Simulation summary

Compound	Case	Theory	Remark	Log10 of the uptake rate on bare Si over that on Si2N2O (400 °C)	Log10 of the uptake rate on bare Si over that on Si2N2O (500 °C)	Log10 of the uptake rate on bare Si over that on Si2N2O (600 °C)
bare Si(100), with buckled dimers (p(2×2)) versus amorphous Si2N2O with 1.7 NH2, 3.4 OH and 3.4 NH per nm²	initial uptake of SiH3Cl with no inhibitor, at 10 Pa precursor	transition-state theory on HSE06-D3(BJ)//r2SCAN+rVV10 (no better than guessing on published processes)	r2SCAN+rVV10 missed its lab check on sticking probabilities; first steps on ideal surfaces, not a film's selectivity; one patch of a glass that a learned potential made; the slab has a lower form; this approach missed its lab check on selectivity	4.7	4.1	3.2